Calculated properties

When the trigonal MgPt2Al2(11-20) surface [P-3m1, no. 164] is calculated with DFT (r2SCAN), the work function is 4.28 eV. When the hexagonal Er2RhAs2(10-12) surface [P63/mmc, no. 194] is calculated with r2SCAN+rVV10, the work function is 3.36 eV. We ran DFT (r2SCAN) on the tetragonal LiTa3Os4(101) surface [I41/amd, no. 141] and found that its work function is 4.11 eV. We ran DFT (r2SCAN) on the hexagonal Zr9N10(0001) surface [P63/mmc, no. 194] and found that its work function is 5.72 eV. We ran DFT (r2SCAN) on the (20-21) surface of Nb10Ge7 [P-31m] and found that its work function is 4.15 eV. We ran DFT (r2SCAN) on the orthorhombic SrCoAl4(102) surface [Pmma, no. 51] (no spin) and found that its work function is 3.49 eV. We ran DFT (r2SCAN) on the (110) surface of Bi2PtO4 [P4/ncc] and found that its work function is 2.24 eV. We ran DFT (r2SCAN) on the tetragonal Hf2VSi2(111) surface [P4/mbm, no. 127] and found that its work function is 4.26 eV. When the tetragonal Ta2NbW6Os(110) surface [P4/mmm, no. 123] is calculated with DFT (r2SCAN), the work function is 4.73 eV. We ran rev-vdW-DF2 on the tetragonal Ta5Re2Se2(001) surface [I4/mmm, no. 139] and found that its work function is 4.52 eV. When the orthorhombic LaThB4C2(012) surface [Pbam, no. 55] is calculated with DFT (r2SCAN), the work function is 2.97 eV. When the rhombohedral RaAcS2(10-17) surface [R-3m, no. 166] is calculated with DFT (PBEsol), the work function is 2.40 eV. When the orthorhombic Mn3NiGe3(100) surface [Pnma, no. 62] is calculated with DFT (r2SCAN), the work function is 4.69 eV. We ran DFT (r2SCAN) on the orthorhombic CsZr18Se4S12(001) surface [Cmmm, no. 65] and found that its work function is 1.14 eV. When the orthorhombic ThFe2B2(111) surface [Fddd, no. 70] (no spin) is calculated with DFT (r2SCAN), the work function is 2.91 eV. We ran DFT (r2SCAN) on the tetragonal LiNi2Ga3(110) surface [P4/mmm, no. 123] (no spin) and found that its work function is 4.16 eV. When the cubic LiRhAl2(111) surface [Fm-3m, no. 225] is calculated with DFT (r2SCAN), the work function is 3.33 eV. When the orthorhombic Pt2Zn(001) surface [Pnma, no. 62] is calculated with DFT (r2SCAN), the work function is 4.94 eV. We ran DFT (r2SCAN) on the orthorhombic YFeAl2(041) surface [Cmcm, no. 63] and found that its work function is 3.74 eV. We ran DFT (r2SCAN) on the orthorhombic La2Ni3Ge5(101) surface [Ibam, no. 72] (no spin) and found that its work function is 3.71 eV. When the (010) facet of orthorhombic hafnium digermanide (HfGe2) [Cmcm, no. 63] is calculated with DFT (r2SCAN), the work function is 4.29 eV. When the (120) surface of NaMoO3 [Pnma] is calculated with DFT (r2SCAN), the work function is 4.05 eV. We ran DFT (r2SCAN) on the monoclinic Ta5Ru6Sn(121) surface [P2/m, no. 10] and found that its work function is 4.50 eV. When the monoclinic InSn4Bi(310) surface [C2/m, no. 12] is calculated with RPBE, the work function is 3.80 eV.